Calculations on Hf(NO3)4 adsorbed on a full inhibitor layer of butanethiol (bound by BuSH + OH* → C4H9S* + H2O; 3.3 per nm²), less one molecule per cell, on amorphous HfO<sub>2</sub> with 6.7 OH per 100 Å² of surface (slab cell with a surface area of 1.19 nm²) with HSE06-D3(BJ)//r²SCAN+rVV10 (remark: not checked against measurements; one patch of a glass that a learned potential made) yield a ΔE<sub>ads</sub> for the molecularly adsorbed state (negative = stable) of -1.63 eV.

Calculations on the reaction [C4H9S]* + WOCl4 → Cl* + [C4H9S]WOCl3 at a full inhibitor layer of butanethiol (bound by BuSH → C4H9S* + ½ H2; 5.6 per nm²) on clean TiN(100) (cell footprint 1.78 nm², gas pressure set to 10 Pa) with transition-state theory on rev-vdW-DF2//r²SCAN+rVV10 (remark: not checked against measurements; from a constrained structure, not a true saddle; the adsorbed precursor is ionized, so this holds only at about one per cell; the reference layer relaxed to a lower form; the top may be a constrained point on the way into the layer; with estimated vibrations) yield a decadic logarithm of the rate coefficient in s⁻¹ for reaction out of the adsorbed state at 400 °C of -4.4.

Calculations on the reaction MoF6 → MoF5* + F* on ruthenium (0001) with 100% of its fcc hollows filled by adsorbed H (slab cell with a surface area of 1.01 nm²) with optB88-vdW//r²SCAN+rVV10 (remark: r2SCAN+rVV10 missed its lab check on barriers; a structure isn't fully relaxed; the saddle may be that of another motion) yield an activation energy from the adsorbed state of 1.64 eV.

Calculations on the reaction RuO4 → RuO4* (with its Ru=O added across a bond of the surface's Si, which opens) on OCH<sub>3</sub>-terminated α-cristobalite SiO<sub>2</sub>(101) (4.9 OCH<sub>3</sub>/nm²) (cell footprint 1.63 nm², gas pressure set to 10 Pa) with transition-state theory on optB88-vdW//r²SCAN+rVV10 (remark: r2SCAN+rVV10 missed its lab check on sticking probabilities; the product can fall back, so it assumes a further step that takes 1 s; the product is barely a minimum; with estimated vibrations) yield a log10 of the net turnover frequency in s⁻¹ at 150 °C, neglecting competing reactions of -31.8, a log10 of the net turnover frequency in s⁻¹ at 250 °C, neglecting competing reactions of -28.3, a log10 of the net turnover frequency in s⁻¹ at 350 °C, neglecting competing reactions of -25.9 and a log10 of the net turnover frequency in s⁻¹ at 450 °C, neglecting competing reactions of -24.2.

Calculations on the reaction Ru(EtCp)2 → C14H17Ru* + H* (by C-H scission; Ru(EtCp)2 = bis(ethylcyclopentadienyl)ruthenium) at a full inhibitor layer of p-toluidine (bound by toluidine → C7H8N* + ½ H2; 4.0 per nm²), less one molecule per cell, on Cu(111) (clean surface) (slab cell with a surface area of 1.48 nm²) with r²SCAN+rVV10 (remark: not checked against measurements; an unconfirmed saddle; the inhibitors move aside, over an unknown barrier) yield an apparent activation energy relative to the separated reactants of 0.45 eV, an activation energy from the adsorbed state of 1.27 eV and an increase in TS energy caused by the inhibitor, relative to the uninhibited surface, each at its best site of 0.49 eV.

Calculations on the reaction Mo(cht)(CO)3 → C10H7MoO3* + H* (by C-H scission; Mo(cht)(CO)3 = tricarbonyl(cycloheptatriene)molybdenum) at a full inhibitor layer of butanal (bound by butanal → C4H7O* + ½ H2; 4.0 per nm²), less one molecule per cell, on W(110) (clean surface) (cell footprint 1.48 nm², gas pressure set to 10 Pa) with transition-state theory on rev-vdW-DF2//r²SCAN+rVV10 (remark: not checked against measurements; assumes that the H is carried off; no path to this product was searched; the inhibitors move aside, over an unknown barrier; with estimated vibrations) yield a log10 of the net turnover frequency in s⁻¹ at 150 °C, neglecting competing reactions of -19.4, a log10 of the net turnover frequency in s⁻¹ at 250 °C, neglecting competing reactions of -13.2 and a log10 of the net turnover frequency in s⁻¹ at 350 °C, neglecting competing reactions of -8.9.

Calculations on tricarbonyl(1,3-cyclohexadiene)ruthenium adsorbed on native-oxide model for ruthenium consisting of a disordered RuO<sub>2</sub> layer on Ru(0001) with 3.8 OH per square nanometre (slab cell with a surface area of 1.57 nm²) with r²SCAN+rVV10 (remark: not checked against measurements; a lower, reacted state exists; one patch of a glass that a learned potential made) yield a ΔE<sub>ads</sub> for the molecularly adsorbed state (negative = stable) of -1.05 eV.

With transition-state theory on r²SCAN+rVV10, we obtain for the reaction [C8H17O3P]H* + Hf(NMe2)4 → [C8H17O3P]Hf(NMe2)3* + HNMe2 (Hf(NMe2)4 = tetrakis(dimethylamido)hafnium) at a full inhibitor layer of octylphosphonic acid (bound by OctPO3H2 + NH2* → PC8H18O3* + NH3; 4.3 per nm²), less one molecule per cell, on amorphous Si<sub>3</sub>N<sub>4</sub>, surface groups: 4.3 NH<sub>2</sub>/nm² + 4.3 NH/nm² (cell footprint 1.16 nm², gas pressure set to 10 Pa) (remark: not checked against measurements; from a constrained structure, not a true saddle; its edge-sharing tetrahedra may be unusually reactive; one patch of a glass that a learned potential made; the reference layer relaxed to a lower form; the slab has a lower form; with estimated vibrations) an Arrhenius parameter E<sub>a</sub> for the rate constant from the adsorbed state at 250 °C of 1.02 eV, a log₁₀ of the Arrhenius prefactor for the surface reaction starting from the adsorbed state, in s⁻¹, at 250 °C of 8.6, a decadic logarithm of the rate coefficient in s⁻¹ for reaction out of the adsorbed state at 250 °C of -1.2, a log10 of the back-reaction rate constant in s⁻¹ at 250 °C of 3.7 and a log10 of the probability of reaction per gas-surface collision at 250 °C of -15.0.

With optB88-vdW//r²SCAN+rVV10, we obtain for the reaction MoF6 → MoF4* + F* + F* at a full inhibitor layer of (dimethylamino)trimethylsilane (bound by SiMe3(NMe2) → SiC5H14N* + ½ H2; 2.0 per nm²) on Mo(110) (clean surface) (slab cell with a surface area of 1.54 nm²) (remark: not checked against measurements; other bonds change too; the inhibitors move aside, over an unknown barrier) an apparent activation energy relative to the separated reactants of -3.11 eV and a ΔE<sub>rxn</sub> (separated reactants → adsorbed products) of -3.80 eV.

Calculations on the reaction Si-H* + MoCl5 → Si-Cl* + MoHCl4 at a full inhibitor layer of butanethiol (bound by BuSH + NH2* → C4H9S* + NH3; 3.4 per nm²) on NH<sub>2</sub>/H-terminated Si(100)-(2×1) (one of each per dimer, all NH<sub>2</sub> on the same side of the dimer row) (slab cell with a surface area of 1.18 nm²) with rev-vdW-DF2//r²SCAN+rVV10 (remark: not checked against measurements) yield a ΔE<sub>rxn</sub> (separated reactants → adsorbed products) of -0.49 eV and a reaction energy from the separated reactants to the separated products of 0.41 eV.

Calculations on the reaction O-[C6H11]* + Hf(NMe2)4 → O-Hf(NMe2)3* + [C6H11]NMe2 (Hf(NMe2)4 = tetrakis(dimethylamido)hafnium) at a full inhibitor layer of 3-hexyne (bound by hexyne + H* → C6H11*; 2.7 per nm²) on OH-terminated a-MoO<sub>3</sub> (4.1 OH/nm²) as a model for molybdenum native oxide (cell footprint 1.46 nm², gas pressure set to 10 Pa) with transition-state theory on optB88-vdW//r²SCAN+rVV10 (remark: not checked against measurements; a higher saddle may lie on the way; a structure isn't fully relaxed; from a constrained structure, not a true saddle; its electronic state is in doubt; one patch of a glass that a learned potential made; other bonds change too; the true top may be higher; with estimated vibrations) yield a log10 of the probability of reaction per gas-surface collision at 250 °C of 0.0.